formula  space group  case  theory  result  experiment
NaVO2F2  P2_1  -  DFT-PBE  D_calc 2.94 g/cm3; signed distance to the hull of all other phases (positive above) -56 meV/atom; E_coh 5.11 eV/atom  -
NpNiGa5  P4/mmm  -  DFT-r2SCAN  D_calc 8.85 g/cm3; signed distance to the hull of all other phases (positive above) -8 meV/atom; E_coh 3.75 eV/atom; Fermi-level density of states 0.33 per eV per atom  -
Na4NiO4  Cmcm  -  DFT-r2SCAN  D_calc 2.90 g/cm3; signed distance to the hull of all other phases (positive above) 112 meV/atom; E_coh 3.52 eV/atom  -
RbBaLaWO6  F-43m  -  DFT-r2SCAN  D_calc 6.65 g/cm3; signed distance to the hull of all other phases (positive above) 33 meV/atom; E_coh 6.07 eV/atom  -
ReNF5  P-1  -  r²SCAN+rVV10  D_calc 5.20 g/cm3; E_coh 4.45 eV/atom  -
GdOBr  Pmmn  -  DFT-PBE  D_calc 5.03 g/cm3; signed distance to the hull of all other phases (positive above) 59 meV/atom; E_coh 5.57 eV/atom  -
YNi8  I4/mmm  -  DFT-PBE  D_calc 8.25 g/cm3; signed distance to the hull of all other phases (positive above) 185 meV/atom; E_coh 4.73 eV/atom; Fermi-level density of states 1.62 per eV per atom  -
Cu2ZrS3  P-3m1  -  DFT-r2SCAN  D_calc 4.69 g/cm3; signed distance to the hull of all other phases (positive above) 98 meV/atom; E_coh 4.66 eV/atom; Fermi-level density of states 0.39 per eV per atom  -
H3B7O9  R3  no spin  DFT-PBE  D_calc 0.72 g/cm3; E_coh 6.00 eV/atom  -
Gd2AlGe2  P4/mbm  -  DFT-r2SCAN  D_calc 7.49 g/cm3; signed distance to the hull of all other phases (positive above) 23 meV/atom; E_coh 4.65 eV/atom; Fermi-level density of states 0.34 per eV per atom  -
Sr3V2H2O5  I4/mmm  -  DFT-r2SCAN  D_calc 4.64 g/cm3; signed distance to the hull of all other phases (positive above) 75 meV/atom; E_coh 5.14 eV/atom; Fermi-level density of states 0.17 per eV per atom  -
Cs2KOF  C2/m  -  DFT-r2SCAN  D_calc 3.99 g/cm3; E_coh 2.99 eV/atom  -
CsAsF6  R-3m  -  r²SCAN+rVV10  D_calc 4.00 g/cm3; signed distance to the hull of all other phases (positive above) 7 meV/atom; E_coh 3.85 eV/atom  -
SmIr4B4  P4_2/n  -  DFT-PBE  D_calc 13.65 g/cm3; signed distance to the hull of all other phases (positive above) -56 meV/atom; Fermi-level density of states 0.28 per eV per atom  -
Cs2TiBi2  Ibam  -  DFT-PBE  D_calc 5.04 g/cm3; signed distance to the hull of all other phases (positive above) -5 meV/atom; E_coh 2.68 eV/atom  -
Sb2Te3  Cmcm  -  rev-vdW-DF2  D_calc 6.89 g/cm3; Fermi-level density of states 0.46 per eV per atom  Sb2Te3 (tetradymite, R-3m): density 6.44 g/cm³